In3TlS5 in C2/m
functional: r2SCAN, without spin-orbit coupling, at 300 K
electron DOS mass: 1.16 m_0
DOS effective mass md* for holes: 3.47 m_0